First-principles data

crystal & case & method & remark & result \\
\hline
a-HfO2 (6.7 OH/nm²) & reaction [C6H6N]* + HfCpCl3 → Cl* + [C6H6N]Hf(C5H5)Cl2 (HfCpCl3 = trichloro(cyclopentadienyl)hafnium) at a full inhibitor layer of aniline (bound by aniline + OH* → C6H6N* + H2O; 4.2 per nm²), less one molecule per cell,, surface cell area 1.19 nm², p = 10 Pa & transition-state theory on ωB97M-V//r2SCAN+rVV10 & not checked against measurements; from a constrained structure, not a true saddle; one patch of a glass that a learned potential made; with estimated vibrations & Arrhenius activation energy of the reaction from the adsorbed state (250 °C) 0.73 eV; log10 of the rate constant of the reaction from the adsorbed state in s⁻¹ (250 °C) 4.9; log10 of the reaction probability per collision (250 °C) -4.8 \\
clean tungsten (110) surface & reaction Hf(NMe2)4 → C8H23HfN4* + H* (by C-H scission; Hf(NMe2)4 = tetrakis(dimethylamido)hafnium) at a full inhibitor layer of (3-aminopropyl)triethoxysilane (bound by APTES → SiC7H18NO2* + C2H5O*; 1.3 per nm²), less one molecule per cell,, surface cell area 1.48 nm², p = 10 Pa & transition-state theory on r2SCAN+rVV10 & not checked against measurements; an unconfirmed saddle; with estimated vibrations & Arrhenius activation energy of the reaction from the adsorbed state (250 °C) 0.57 eV; log10 of the prefactor of the reaction from the adsorbed state in s⁻¹ (250 °C) 13.1; log10 of the rate constant of the reaction from the adsorbed state in s⁻¹ (250 °C) 7.6; log10 of the reverse rate constant in s⁻¹ (250 °C) -0.7; log10 of the reaction probability per collision (250 °C) 0.0 \\
amorphous WO3 with 4.1 OH per nm² (a model of tungsten's native oxide), carrying the product of O-H* + Ru(dmbd)(CO)3 → O-Ru(CO)3(dmbd·H)* & reaction Ru(CO)3(dmbd·H)* + H2 → RuH(CO)3* + dmbd·H2, surface cell area 1.46 nm², p = 10 Pa & transition-state theory on HSE06-D3(BJ)//r2SCAN+rVV10 & not checked against measurements; a higher saddle may lie on the way; one patch of a glass that a learned potential made & Arrhenius activation energy of the reaction from the adsorbed state (250 °C) 0.93 eV; log10 of the rate constant of the reaction from the adsorbed state in s⁻¹ (250 °C) 3.1; log10 of the reverse rate constant in s⁻¹ (250 °C) 6.3; log10 of the reaction probability per collision (250 °C) -9.4 \\
a-SiO2 (4.1 OH/nm²) & reaction [C8H17O3P]H* + MoO2Cl2 → [C8H17O3P]MoO2Cl* + HCl at a full inhibitor layer of octylphosphonic acid (bound by OctPO3H2 + OH* → PC8H18O3* + H2O; 4.1 per nm²), surface cell area 1.45 nm², p = 10 Pa & transition-state theory on optB88-vdW//r2SCAN+rVV10 & not checked against measurements; an unconfirmed saddle; one patch of a glass that a learned potential made; the slab has a lower form; with estimated vibrations & Arrhenius activation energy of the reaction from the adsorbed state (400 °C) 0.84 eV; log10 of the rate constant of the reaction from the adsorbed state in s⁻¹ (400 °C) 5.2; log10 of the reaction probability per collision (400 °C) -8.1 \\
clean ruthenium (0001) surface & reaction Ru(tmm)(CO)3 → C7H5O3Ru* + H* (by C-H scission; Ru(tmm)(CO)3 = tricarbonyl(trimethylenemethane)ruthenium) at a full inhibitor layer of pinacolborane (bound by HBpin → BC6H12O2* + ½ H2; 2.5 per nm²), surface cell area 1.57 nm², p = 10 Pa & transition-state theory on rev-vdW-DF2//r2SCAN+rVV10 & not checked against measurements; from a constrained structure, not a true saddle; the inhibitors move aside, over an unknown barrier; the top may be a constrained point on the way into the layer; with estimated vibrations & Arrhenius activation energy of the reaction from the adsorbed state (250 °C) 1.98 eV; log10 of the rate constant of the reaction from the adsorbed state in s⁻¹ (250 °C) -7.0; log10 of the reverse rate constant in s⁻¹ (250 °C) 1.5; log10 of the reaction probability per collision (250 °C) -22.2 \\
amorphous MoO3 with 4.1 OH per nm² (a model of molybdenum's native oxide) & reaction O-H* + Ru(tmm)(CO)3 → O-Ru(CO)3(tmm·H)* (Ru(tmm)(CO)3 = tricarbonyl(trimethylenemethane)ruthenium) at a full inhibitor layer of pyridine (bound by pyridine → C5H4N* + H*; 2.0 per nm²), 1.46 nm² cell, gas at 10 Pa & transition-state theory on r2SCAN+rVV10 & not checked against measurements; a structure isn't fully relaxed; from a constrained structure, not a true saddle; one patch of a glass that a learned potential made; with estimated vibrations & Arrhenius activation energy of the reaction from the adsorbed state (250 °C) 0.95 eV; log10 of the prefactor of the reaction from the adsorbed state in s⁻¹ (250 °C) 13.2; log10 of the rate constant of the reaction from the adsorbed state in s⁻¹ (250 °C) 4.0; log10 of the forward rate per site in s⁻¹, ignoring the reverse reaction (250 °C) -1.9 \\
bare TiN(100) & reaction Ru(EtCp)2 → C14H17Ru* + H* (by C-H scission, on the surface's metal atoms; Ru(EtCp)2 = bis(ethylcyclopentadienyl)ruthenium) at a full inhibitor layer of p-toluidine (bound by toluidine → C7H8N* + ½ H2; 5.6 per nm²), less one molecule per cell,, 1.78 nm² cell, gas at 10 Pa & transition-state theory on r2SCAN+rVV10 & not checked against measurements; from a constrained structure, not a true saddle; with estimated vibrations & Arrhenius activation energy of the reaction from the adsorbed state (250 °C) 4.03 eV; log10 of the prefactor of the reaction from the adsorbed state in s⁻¹ (250 °C) 13.5; log10 of the rate constant of the reaction from the adsorbed state in s⁻¹ (250 °C) -25.3; log10 of the reaction probability per collision (250 °C) -37.6 \\
clean cobalt (0001) surface & reaction MoCl5 → MoCl5* (between the inhibitors) at a full inhibitor layer of ethanol (bound by EtOH → C2H5O* + ½ H2; 5.4 per nm²), surface cell area 1.47 nm², p = 10 Pa & transition-state theory on rev-vdW-DF2//r2SCAN+rVV10 & not checked against measurements; from a constrained structure, not a true saddle; the adsorbed precursor is ionized, so this holds only at about one per cell; the inhibitors move aside, over an unknown barrier; the top may be a constrained point on the way into the layer; with estimated vibrations & Arrhenius activation energy of the reaction from the adsorbed state (400 °C) 0.59 eV; log10 of the rate constant of the reaction from the adsorbed state in s⁻¹ (400 °C) 7.7; log10 of the forward rate per site in s⁻¹, ignoring the reverse reaction (400 °C) 4.0 \\
wurtzite-type CoO(0001) surface with a bridging OH coverage of 5.7 nm⁻² (model of the native oxide of Co) & reaction [C2H5O]* + Hf(NMe2)4 → NMe2* + [C2H5O]Hf(NMe2)3 (Hf(NMe2)4 = tetrakis(dimethylamido)hafnium) at a full inhibitor layer of ethanol (bound by EtOH + OH* → C2H5O* + H2O; 5.7 per nm²), less one molecule per cell,, surface cell area 1.40 nm², p = 10 Pa & transition-state theory on rev-vdW-DF2//r2SCAN+rVV10 & not checked against measurements; from a constrained structure, not a true saddle; this method nearly closes the oxide's gap; with estimated vibrations & Arrhenius activation energy of the reaction from the adsorbed state (250 °C) 1.30 eV; log10 of the rate constant of the reaction from the adsorbed state in s⁻¹ (250 °C) -2.6; log10 of the reaction probability per collision (250 °C) -17.4 \\
hydroxylated monoclinic ZrO2(-111), with 4.5 bridging OH per nm², carrying the product of O-H* + Mo(MeCp)(CO)2(NO) → O-Mo(CO)2(NO)* + MeCpH & reaction Mo(CO)2(NO)* + H2 → MoH(CO)2(NO)* + H* (with that H on an atom that held the fragment), surface cell area 1.33 nm², p = 10 Pa & transition-state theory on rev-vdW-DF2//r2SCAN+rVV10 & not checked against measurements; the reference surface relaxed to a lower form & Arrhenius activation energy of the reaction from the adsorbed state (250 °C) 0.54 eV; log10 of the rate constant of the reaction from the adsorbed state in s⁻¹ (250 °C) 4.2; log10 of the reverse rate constant in s⁻¹ (250 °C) 2.1; log10 of the forward rate per site in s⁻¹, ignoring the reverse reaction (250 °C) -2.9 \\
4H-SiC(0001), with one H on each top Si atom & reaction Si-H* + HfCp(NMe2)3 → Si-Hf(C5H5)(NMe2)2* + HNMe2 (HfCp(NMe2)3 = (cyclopentadienyl)tris(dimethylamido)hafnium), 0.98 nm² cell, gas at 10 Pa & transition-state theory on r2SCAN+rVV10 & this method missed its lab check on sticking probabilities; from a constrained structure, not a true saddle; on the hexagonally stacked one of this polytype's two terraces; with estimated vibrations & Arrhenius activation energy of the reaction from the adsorbed state (250 °C) 1.85 eV; log10 of the prefactor of the reaction from the adsorbed state in s⁻¹ (250 °C) 10.5; log10 of the rate constant of the reaction from the adsorbed state in s⁻¹ (250 °C) -7.3; log10 of the reaction probability per collision (250 °C) -21.1 \\
a-Al2O3 (7.2 OH/nm²) & reaction O-H* + MoO2(acac)2 → O-MoO2(acac)* + Hacac (MoO2(acac)2 = bis(acetylacetonato)dioxomolybdenum) at a full inhibitor layer of acetylacetone (enol) (bound by Hacac + OH* → C5H7O2* + H2O; 3.6 per nm²), surface cell area 1.11 nm², p = 10 Pa & transition-state theory on rev-vdW-DF2//r2SCAN+rVV10 & not checked against measurements; crowded by its periodic images; one patch of a glass that a learned potential made; the slab has a lower form; with estimated vibrations & Arrhenius activation energy of the reaction from the adsorbed state (250 °C) 2.55 eV; log10 of the rate constant of the reaction from the adsorbed state in s⁻¹ (250 °C) -14.4 \\
AlN(0001), with NH2 on three in four of the top Al atoms and NH3 on the rest, carrying the product of N-H* + MoCp2H2 → N-MoH2(C5H5)* + CpH & reaction MoH2(C5H5)* + H2 → MoH3* + CpH, surface cell area 1.00 nm², p = 10 Pa & transition-state theory on optB88-vdW//r2SCAN+rVV10 & not checked against measurements; a higher saddle may lie on the way; a spin crossing wasn't calculated; the polar slab has an unscreened field; the precursor's own reaction is doubtful & Arrhenius activation energy of the reaction from the adsorbed state (250 °C) 1.33 eV; log10 of the rate constant of the reaction from the adsorbed state in s⁻¹ (250 °C) -2.9; log10 of the reverse rate constant in s⁻¹ (250 °C) 1.4; log10 of the forward rate per site in s⁻¹, ignoring the reverse reaction (250 °C) -10.5 \\
Si(100)(2×1) saturated with one OH/H pair per dimer (all OH on one side of the row) & reaction O-H* + Hf(MeCp)2Me(OMe) → O-Hf(MeCp)2Me* + MeOH (Hf(MeCp)2Me(OMe) = methoxo(methyl)bis(methylcyclopentadienyl)hafnium), surface cell area 1.18 nm², p = 10 Pa & transition-state theory on r2SCAN+rVV10 & this method missed its lab check on sticking probabilities & Arrhenius activation energy of the reaction from the adsorbed state (250 °C) 0.43 eV; log10 of the prefactor of the reaction from the adsorbed state in s⁻¹ (250 °C) 11.6; log10 of the rate constant of the reaction from the adsorbed state in s⁻¹ (250 °C) 7.4; log10 of the reverse rate constant in s⁻¹ (250 °C) 6.7; log10 of the reaction probability per collision (250 °C) -3.5 \\
clean copper (111) surface & reaction HfCl4 → HfCl3* + Cl* at a full inhibitor layer of 1,3-diisopropylimidazol-2-ylidene (bound by IiPr → IiPr*; 1.3 per nm²), less one molecule per cell,, surface cell area 1.48 nm², p = 10 Pa & transition-state theory on optB88-vdW//r2SCAN+rVV10 & not checked against measurements; with estimated vibrations & Arrhenius activation energy of the reaction from the adsorbed state (250 °C) 0.25 eV; log10 of the rate constant of the reaction from the adsorbed state in s⁻¹ (250 °C) 10.7; log10 of the reverse rate constant in s⁻¹ (250 °C) 11.5; log10 of the forward rate per site in s⁻¹, ignoring the reverse reaction (250 °C) 4.1 \\
Si0.5Ge0.5(100), with OH on each dimer's Si and H on its Ge, on alternate sides of the row & reaction Mo(CO)6 → Mo(CO)5* + CO, 1.22 nm² cell, gas at 10 Pa & transition-state theory on HSE06-D3(BJ)//r2SCAN+rVV10 & r2SCAN+rVV10 missed its lab check on sticking probabilities; one random arrangement of the alloy & Arrhenius activation energy of the reaction from the adsorbed state (250 °C) 1.30 eV; log10 of the rate constant of the reaction from the adsorbed state in s⁻¹ (250 °C) 0.2; log10 of the reverse rate constant in s⁻¹ (250 °C) 7.5; log10 of the reaction probability per collision (250 °C) -11.2 \\
clean molybdenum (110) surface & reaction MoF6 → MoF4* + F* + F* at a full inhibitor layer of aniline (bound by aniline → C6H6N* + ½ H2; 2.6 per nm²), surface cell area 1.54 nm², p = 10 Pa & transition-state theory on rev-vdW-DF2//r2SCAN+rVV10 & not checked against measurements; each molecule is taken to wait as the bound ion; the adsorbed precursor is ionized, so this holds only at about one per cell; the inhibitors move aside, over an unknown barrier; with estimated vibrations & Arrhenius activation energy of the reaction from the adsorbed state (400 °C) 1.35 eV; log10 of the rate constant of the reaction from the adsorbed state in s⁻¹ (400 °C) 2.2; log10 of the forward rate per site in s⁻¹, ignoring the reverse reaction (400 °C) 2.1 \\
non-crystalline Si3N4 with 4.3 surface NH2 and 4.3 surface NH per square nanometer & reaction N-H* + MoO2Cl2 → N-MoO2Cl* + HCl at a full inhibitor layer of octylphosphonic acid (bound by OctPO3H2 + NH2* → PC8H18O3* + NH3; 4.3 per nm²), surface cell area 1.16 nm², p = 10 Pa & transition-state theory on optB88-vdW//r2SCAN+rVV10 & not checked against measurements; from a constrained structure, not a true saddle; its edge-sharing tetrahedra may be unusually reactive; one patch of a glass that a learned potential made; other bonds change too; the slab has a lower form; the true top may be higher; with estimated vibrations & Arrhenius activation energy of the reaction from the adsorbed state (400 °C) 1.95 eV; log10 of the rate constant of the reaction from the adsorbed state in s⁻¹ (400 °C) -2.2; log10 of the reaction probability per collision (400 °C) -16.2 \\
a-InGaZnO4 (6.9 OH/nm²) & reaction Ru(dmbd)(CO)3 → Ru(dmbd)(CO)2* + CO (Ru(dmbd)(CO)3 = tricarbonyl(2,3-dimethylbutadiene)ruthenium), surface cell area 1.16 nm², p = 10 Pa & transition-state theory on optB88-vdW//r2SCAN+rVV10 & r2SCAN+rVV10 missed its lab check on sticking probabilities; one patch of a glass that a learned potential made; the slab has a lower form & Arrhenius activation energy of the reaction from the adsorbed state (250 °C) 1.40 eV; log10 of the rate constant of the reaction from the adsorbed state in s⁻¹ (250 °C) -0.8; log10 of the reverse rate constant in s⁻¹ (250 °C) 7.9; log10 of the reaction probability per collision (250 °C) -10.1 \\